With DFT-r2SCAN, we obtain for yttrium zirconium nitride (Y₂Zr₂N₃) [C2/m] a volume-normalized absorption cross section of a small nanosphere in water (400–700 nm) of 23 μm²/μm³ and a volume-normalized absorption cross section of a small nanosphere in water (700–1350 nm) of 8.2 μm²/μm³.